Calculated properties

At the PBE level, ordered In<sub>0.5</sub>Ga<sub>0.5</sub>Te [P4/mmm, tetragonal] shows a near-Fermi-level density of states (DOS, window half-width ≈ 0.2 eV) of 0.473 states/eV per atom.
According to LDA, vanadium molybdenum selenide (VMoSe<sub>4</sub>) [P-6m2, hexagonal] has a near-Fermi-level density of states (DOS, window half-width ≈ 0.2 eV) of 0.435 states/eV per atom, an electron spin polarization in an energy window around E<sub>F</sub> of -17.31 % and a maximum spin magnetic moment on a single atom of 0.549 μB.
At the PBE level, Mn2CoNiAs2 [R3m] (at 6 GPa) shows a near-Fermi-level density of states (DOS, window half-width ≈ 0.2 eV) of 0.366 states/eV per atom, an electron spin polarization in an energy window around E<sub>F</sub> of 100 % and a maximum spin magnetic moment on a single atom of 3.472 μB.
At the PBE level, intermetallic RuNiCuAl<sub>3</sub> [P3m1, trigonal] shows a near-Fermi-level density of states (DOS, window half-width ≈ 0.2 eV) of 0.513 states/eV per atom.
According to revPBE, intermetallic LaAgCu [P-6m2, hexagonal] ([1-100]–[11-20] shear strain: +2.25%) has a near-Fermi-level density of states (DOS, window half-width ≈ 0.2 eV) of 0.712 states/eV per atom and a ⟨v<sub>F</sub>⟩ of 4.748 10⁵ m/s.
At the PBE level, fluorite-type PtAl2 [Fm-3m] shows a near-Fermi-level density of states (DOS, window half-width ≈ 0.2 eV) of 0.396 states/eV per atom, a ⟨v<sub>F</sub>⟩ of 9.988 10⁵ m/s, a Voigt–Reuss–Hill shear modulus of 38.16 GPa, a Young's modulus (Voigt–Reuss–Hill average) of 104.2 GPa, a single-crystal elastic constant C11 of 171.1 GPa and a single-crystal elastic constant C12 of 108.4 GPa.
At the optB88-vdW level, Ge4Pd2PtRu [Pm] shows a near-Fermi-level density of states (DOS, window half-width ≈ 0.2 eV) of 0.329 states/eV per atom.
According to rVV10, WSTe [P3m1, trigonal] (at the lattice parameters of HfSTe) (remark: doubtful) has a near-Fermi-level density of states (DOS, window half-width ≈ 0.2 eV) of 0.509 states/eV per atom.
At the revPBE level, zirconium silicide (ZrSi<sub>2</sub>) [Fddd, orthorhombic] shows a near-Fermi-level density of states (DOS, window half-width ≈ 0.2 eV) of 0.334 states/eV per atom.
At the PBEsol level, manganese iron nitride (Mn<sub>2</sub>Fe<sub>2</sub>N) [Cmmm, orthorhombic] shows a near-Fermi-level density of states (DOS, window half-width ≈ 0.2 eV) of 1.175 states/eV per atom, an electron spin polarization in an energy window around E<sub>F</sub> of 1.36 % and a maximum spin magnetic moment on a single atom of 1.839 μB.
At the PBE level, intermetallic IrCuAl<sub>6</sub> [P-6m2, hexagonal] (at a pressure of 5 GPa) shows a near-Fermi-level density of states (DOS, window half-width ≈ 0.2 eV) of 0.322 states/eV per atom.
According to SCAN, Pt has a near-Fermi-level density of states (DOS, window half-width ≈ 0.2 eV) of 1.626 states/eV per atom and a ⟨v<sub>F</sub>⟩ of 4.747 10⁵ m/s.